Calculations on the (010) face of In2ZrTe3 (space group #12) (film thickness 19.2 Å) with DFT-r2SCAN yield a mean distance to the nearest neighbour of 2.980 Å, a distance between the film's outermost nuclei of 18.23 Å and a shortest distance between two atoms of 2.751 Å. With BEEF-vdW, we obtain for the (100) face of Al5P2As3 (space group #5) (film thickness 13.3 Å) an electron affinity of 4.66 eV. Calculations on the (10-11) face of Fe3SnGe (space group #166) (film thickness 17.0 Å) with PET-OMat-S (machine-learned potential) yield a surface energy of 1.11 J/m². Calculations on the (100) face of Mg2Zn3S4Se (space group #119) (film thickness 3.9 Å) with DFT-HSE06 yield a computed smallest direct gap of 3.800 eV. Calculations on W2IrRh (space group #139) with DFT-PBEsol yield a density of states within about 0.4 eV of the Fermi level of 0.494 states/eV per atom. Calculations on SrSc2S4 (space group #63) with DFT-PBEsol yield an energy of formation of -2.07 eV per atom. With DFT (LDA), we obtain for a V_{Se}⁰ center in Pb4S3Se (space group #25) (32 atoms/cell) a computed gap between filled and empty levels of 0.000 eV. With DFT (LDA), we obtain for the (010) surface of Sc2InN3 (space group C2/c) (14.4 Å film) (remark: doubtful: it includes the strain energy of another functional's geometry) a surface energy of 2.41 J/m².